Simulation summary

[HISS+SOC] SrYAuSe3, (010) film, about 8 Å thick (on the ordered crystal's own axes), with S for the outermost Se: ionization potential = 6.35 eV
[PBEsol] monoclinic Ca3N2 (C2/m), (001) surface, thickness t = 15.1 Å: surface energy σ = 1.54 J/m2